Computed values

| formula | symmetry | case | method | remark | p-projected spin magnetization within the atom's PAW sphere [electrons] |
|---|---|---|---|---|---|
| α-quartz SiO2 | P3221 | B on Si's site next to F on O's site, charge -1, spin 1/2, about C1 symmetry, nucleus: O with 2 Si at 1.60 to 1.65 Å, 1.65 Å from the atom with the most spin, the lower in isotropic coupling's size of 2 such | HSE06 | this charge is never the stable one | 0.026 |
| monoclinic HfO2 | P21/c | Ti on Hf's site, charge -1, spin 1/2, about C1 symmetry, nucleus: O with 2 Hf at 2.00 to 2.09 Å and 1 Ti at 2.05 Å, 2.05 Å from the atom with the most spin | HSE06 | - | 0.001 |